First-principles data

NaSbTeSe in R3m, temperature: 900, bands: hse06, carriers: holes, doping: 19; strained cells' levels (r2SCAN, without spin-orbit coupling); hole deformation potential Ξ_h: 2.1 eV
NaLiYScSeS3 in R3m, gap: G0W0, wavelength: 193, period: 100, width: 30, height: 150; Meep, on r2SCAN with the gap of G0W0 from r2SCAN; wire-grid polarization extinction ratio (PER) at 193 nm: 38.8 dB; transmittance of the wire-grid polarizer at 193 nm: 26 %
SnF3 in R-3; HSE06 hybrid DFT; calculated bandgap energy: 5.45 eV
LiRhPdSb in P4/nmm; r2SCAN meta-GGA; rms electron velocity at the Fermi level: 8.18 10⁵ m/s; plasma frequency anisotropy ω_p,max/ω_p,min: 1.47
Sr2IrO4 in Pbam; r2SCAN meta-GGA; maximum atomic magnetic moment μ_max: 0.45 μ_B; magnetic polarization J: 0.00 T; magnitude of the spin polarization at the Fermi level: 0.00 %; ferromagnetic stabilization energy relative to the lowest competing magnetic order: -1.6 meV per magnetic atom; vs expt.: Sr2IrO4 (I41/acd): ordered moment 0.3 μB (for Ir); Sr2IrO4 (K2NiF4 type): saturation moment per atom 0.02 μB (in a saturating field, weak ferromagnetism of canted antiferromagnet, isothermal magnetisation)
ferric titanate in P-1; r2SCAN+U; crystallographic density D_x: 4.74 g/cc; formation energy with respect to competing phases: 35 meV atom⁻¹; vs expt.: Fe2TiO5 (pseudobrookite, Cmcm): density 4.39 g/cm³
BaNi3O6 in C2/m; HSE06 hybrid DFT; calculated direct band gap: 2.11 eV
Ge4S5 in Immm; r2SCAN+rVV10; bulk modulus B_0: 60 GPa
Mg5Ag2Sb4 in P-42m, (101) surface; r2SCAN meta-GGA; surface energy: 0.48 J/m2
Mn5FeAs2Se2 in P4mm; r2SCAN meta-GGA; formation energy from the elements: -0.42 eV/atom
Ir2InSb in P-6m2, (20-21) surface; r2SCAN meta-GGA; surface energy: 1.43 J/m2
hexagonal InGaO3 in P63/mmc; HSE06 hybrid DFT; calculated direct band gap: 3.51 eV; vs expt.: InGaO3 (β-Ga2O3 type, C2/m): band gap 3.3 eV (approximate)
CaMgTe2 in R-3m, bands: hse06, direction: fastest, kelvin: 300, field: 100, length: 50; ensemble Monte Carlo (on r2SCAN's valleys corrected by HSE06); maximum of the electron velocity–field curve: 1.28 10⁷ cm/s; field E at which electron v_d reaches 90% of v_max: 72 kV/cm; field E_peak of maximum electron drift velocity: 110 kV/cm; (v_peak − v_d(2E_peak))/v_peak for electrons: 23 %; electron v_d (100 kV/cm): 1.27 10⁷ cm/s; average carrier energy for electrons under a 100 kV/cm applied field: 0.157 eV
LiTiO2 in Pmmn; r2SCAN, for the best-conducting or the mean polarisation (remark: above a zero of ε1 at 1.10 eV that is too damped to count); ħω_p of the lowest plasmon (most conductive polarisation or polarisation average): 2.18 eV
BaPdF4 in Cmc21; HSE06 hybrid DFT; calculated bandgap energy: 3.81 eV
aragonite-type neodymium orthoborate; r2SCAN meta-GGA (remark: 4f moments left out); magnetic moment per atom: 0.00 μB/atom